DFT results

Mo (space group #229), defect pair of copper and off-center fluorine, each replacing one molybdenum atom,, 108-site supercell, 2.58 Å apart, on lattice sites 2.73 Å apart, sharing 1 host neighbour, F beside 4 Mo by r²SCAN => change in the relaxation volume on pairing 0.2 Å³, largest displacement of a host atom 0.08 Å, Bader charge of Cu -0.35 e, shortest Cu-Mo distance 2.61 Å, displacement of Cu off the lattice site 0.20 Å, Bader charge of F -0.78 e
Ru (space group #194), defect pair of aluminum and off-center chlorine, each replacing one ruthenium atom,, 96-site supercell, 3.68 Å apart, on lattice sites 4.27 Å apart, sharing 3 host neighbours, Cl beside 3 Ru by r²SCAN => change in the relaxation volume on pairing 0.2 Å³, largest displacement of a host atom 0.08 Å, Bader charge of Al 1.99 e, shortest Al-Ru distance 2.67 Å, displacement of Al off the lattice site 0.01 Å, Bader charge of Cl -0.46 e